| Formula | Space group | System | Method | Result |
|---|---|---|---|---|
| SiGe5N8 | Pm | +1.6% biaxial strain in the (001) plane, other dimensions held | GGA-PBE | strain energy 7.864 meV per atom; average of the two in-plane principal stresses (tension taken as positive) 6.706 GPa |
| cubic barium titanate | - | +1% uniaxial strain along [110] | GGA-PBEsol | strain energy 1.029 meV per atom; uniaxial stress (tension positive) 2.874 GPa |